{"compound": "Ag1 Cu2 Hf2 Pd1", "space_group": "I4/mmm, tetragonal", "method": "WC", "remark": "doubtful: it includes the strain energy of another functional's geometry", "energy relative to the composition-weighted average of HfPdCu and HfAgCu in their P4/mmm forms [meV/atom]": -19.94}